Simulation summary

crystal & case & functional & remark & estimated residual outward kinetic energy of ZrBr$_4$ after escape, for a recoil energy of 3.914 eV [eV] & estimated residual outward kinetic energy of ZrBr$_4$ after escape, for a recoil energy of 6.523 eV [eV] \\
\hline
initially bare monoclinic ZrO2(-111), then modified (O replaced by 2 Br: 6.8 per nm²) & recoil ejection of ZrBr3 from the surface, kick along the outward normal to the group ZrBr3 as a whole, which has 3 Zr-Br bonds to the surface and whose Zr lies 2.12 Å below the highest atom, 1.33 nm² cell at 0 K & r²SCAN molecular dynamics & not checked against measurements & 1.60 & 3.55 \\